Calculated properties

1. gas-phase dissociative electron attachment e⁻ + GaH2(SMe) → GaH(SMe) + H⁻: PBE0-D3(BJ)//ωB97X-D3(BJ) (remark: not checked against measurements) thermochemical threshold energy at 0 K 2.64 eV
2. SCl + Cl⁻ channel of DEA to gaseous SCl<sub>2</sub>: r²SCAN-D4//ωB97X-D3(BJ) (remark: not checked against measurements) thermochemical threshold energy at 0 K -0.98 eV
3. gas-phase negative ion formation via e⁻ + FeI(CO)<sub>4</sub> → Fe(CO)<sub>4</sub>⁻ + I: r²SCAN-D4//ωB97X-D3(BJ) (remark: not checked against measurements) thermochemical threshold energy at 0 K -0.40 eV
4. gas-phase dissociative electron attachment e⁻ + W(OMe)2 → W(OMe)⁻ + OCH3: CCSD(T)//ωB97X-D3(BJ) (remark: not checked against measurements; a ground state's spin is unsure) thermochemical threshold energy at 0 K 4.39 eV
5. ion-pair production in the gas phase (e + Y(NH<sub>2</sub>)<sub>3</sub> → Y(NH<sub>2</sub>)<sub>2</sub>⁺ + NH<sub>2</sub>⁻ + e): r²SCAN-D4//ωB97X-D3(BJ) (remark: not checked against measurements) thermochemical threshold energy at 0 K 8.86 eV
6. reaction Co(CO)(NO)(PF<sub>3</sub>)(g) + e⁻ → Co(CO)(PF<sub>3</sub>)(g) + NO⁺(g) + 2e⁻: PBE0-D3(BJ)//ωB97X-D3(BJ) (remark: not checked against measurements; the double hybrid and the other functionals disagree) thermochemical threshold energy at 0 K 11.58 eV
7. the gas-phase dissociative ionization e⁻ + SeOBr → SeO + Br⁺ + 2 e⁻: B2GP-PLYP-D3(BJ)//ωB97X-D3(BJ) (remark: not checked against measurements) thermochemical threshold energy at 0 K 13.35 eV
8. the gas-phase dissociative ionization e⁻ + PtHMe3 → PtMe3 + H⁺ + 2 e⁻: r²SCAN-D4//ωB97X-D3(BJ) (remark: not checked against measurements) thermochemical threshold energy at 0 K 15.90 eV
9. the gas-phase dissociative ionization e⁻ + SiH3I → SiH3⁺ + I + 2 e⁻: ωB97M-V//ωB97X-D3(BJ) (remark: not checked against measurements) thermochemical threshold energy at 0 K 11.08 eV
10. gas-phase ion-pair dissociation e⁻ + BF<sub>2</sub>(OH<sub>2</sub>) → BF(OH<sub>2</sub>)⁺ + F⁻ + e⁻: PBE0-D3(BJ)//ωB97X-D3(BJ) (remark: not checked against measurements) thermochemical threshold energy at 0 K 9.71 eV
11. gas-phase dissociative ionization e⁻ + SnCl(OEt) → Sn(OEt)⁺ + Cl + 2 e⁻: ωB97M-V//ωB97X-D3(BJ) (remark: not checked against measurements) thermochemical threshold energy at 0 K 10.54 eV
12. gas-phase dissociative electron attachment e⁻ + GeMeF → GeF + CH3⁻: PBE0-D3(BJ)//ωB97X-D3(BJ) (remark: not checked against measurements) thermochemical threshold energy at 0 K 2.80 eV
13. gas-phase ion-pair formation e⁻ + InMe(OH2) → InMe⁻ + H2O⁺ + e⁻: r²SCAN-D4//ωB97X-D3(BJ) (remark: not checked against measurements) thermochemical threshold energy at 0 K 12.32 eV
14. the gas-phase ion-pair formation e⁻ + BF2(NH3) → BF(NH3)⁺ + F⁻ + e⁻: B2GP-PLYP-D3(BJ)//ωB97X-D3(BJ) (remark: not checked against measurements) thermochemical threshold energy at 0 K 9.25 eV
15. the gas-phase ion-pair formation e⁻ + Mg(SiH3)Cl → Mg(SiH3)⁺ + Cl⁻ + e⁻: CCSD(T)//ωB97X-D3(BJ) (remark: not checked against measurements) thermochemical threshold energy at 0 K 7.80 eV
16. dissociative ionization of gas-phase MoF<sub>2</sub>(NH<sub>2</sub>) by electron impact to give MoF(NH<sub>2</sub>)⁺ + F + 2e⁻: CCSD(T)//ωB97X-D3(BJ) (remark: not checked against measurements) thermochemical threshold energy at 0 K 13.21 eV